Computed values

According to r²SCAN-D4/SMD//B3LYP-D4, the aqueous cleavage of the Si-Ge bond of Si(OSiH3)(GeH3)2-GeH3 (a cluster model of SiGe under its native oxide) by water (3 further explicit waters, in pure water, direct path with no adduct) (remark: this method missed its lab check; the change with temperature is unreliable; ωB97M-V's barriers for Ge and SiGe are far above those from measured etch rates) has a log10 of the Eyring rate per bond in s⁻¹ (80 °C, in pure water) of -0.1 and a log10 of the Eyring rate per bond in s⁻¹ (160 °C, in pure water) of 0.8.
According to rev-vdW-DF2, solid Ru(C5F5)(C5H5) (C5F5 has SMILES Fc1c(F)c(F)[c-](F)c1F) (molecular crystal, P21/m symmetry, primitive-cell Z = 2, hypothetical structure with the Fe analogue as template) has a density of 2.275 g/cm³, a lattice constant along the unique axis of 10.536 Å and a lowest optical phonon wavenumber at Γ of 19 cm-1.
According to optB88-vdW//rev-vdW-DF2, SiCl adsorbed on Si-terminated tetragonal MoSi<sub>2</sub>(112) (surface cell area 1.24 nm²) (remark: not checked against measurements; the surface itself rearranges; may be far too high, as forms that rebuild the surface were set aside) has a mean formation energy per adsorbate (4.8 per nm², against SiH4(g), HCl(g) and H2(g)) of -1.20 eV and a mean formation energy per adsorbate (6.5 per nm², against SiH4(g), HCl(g) and H2(g)) of -1.17 eV.
According to HISS + transition-state theory with a kT/h prefactor, a near-interface dangling-bond defect on a Si atom bonded to three O atoms, in SiO<sub>2</sub> on (001) silicon (model 3) (3.6 Å into the amorphous SiO2 from interface 2, total charge 0, reaction: Si• + H2O → Si-OH + H) (remark: one path at one site in one model; the released atom ends up bonded, not free; not checked against measurements) has a log10 of the zero-point-corrected forward rate per second (at 125 °C) of 1.0 and a log10 of the zero-point-corrected forward rate per second (at 400 °C) of 6.1.